Calculated properties

We ran r²SCAN on CoRuSn4 [I422] and found that its mean Bader charge on cobalt atoms is -0.20 e, its mean Bader charge on ruthenium atoms is -0.75 e and its mean Bader charge on tin atoms is 0.24 e.

When NiRhIr [I4mm] is calculated with r²SCAN, the Ir quadrupolar coupling magnitude is 73.4 MHz and the highest NQR transition frequency for Ir is 36.7 MHz.

We ran r2SCAN with spin–orbit coupling on IrNiLaGe₂ [I4̄m2, No. 119] and found that its Ir orbital moment for magnetization along the a axis is 0.018 Bohr magnetons and its Ge orbital moment for magnetization along the a axis is 0.003 Bohr magnetons.

We ran r²SCAN on the 197Au Mössbauer spectrum of Pt6AuZn5 [Immm] and found that its quadrupolar splitting for Au is -0.86 mm/s, its Vzz(Au) is -8.05 ×10²¹ V/m² and its η of the EFG at Au is 0.12.

We ran r²SCAN on Au₃RhMg₂ [Pm, No. 6] and found that its η of the EFG at Rh is 0.28.

When Mn(CO3)(O2) [P1] is calculated with r2SCAN+U+rVV10, the calculated direct band gap is 1.21 eV.

We ran r²SCAN on AuPb2 on β-Ga2O3(100) and found that its interfacial energy γ is 1.04 J m-2.

When TaAs(001) on top of RuGe(100) is calculated with r2SCAN+rVV10, the interface dipole Δ is -0.36 eV.